Formula & Case & Method & Remark & Equilibrium defect charge at E_F − E_V = 0, referenced to the 4H-SiC valence band [e] & Stable charge state for E_F at the 4H-SiC conduction band minimum [e] \\
\hline
near-interface Si dangling bond with three C back-bonds at nitrided SiO2 on polar-face 4H-SiC & 0.7 Å into the 4H-SiC from interface 1, the Si face, (0001), of 4H-SiC against nitrided SiO2 & DFT (r2SCAN) & one site in one model; shallow levels aren't counted & 1 & -1 \\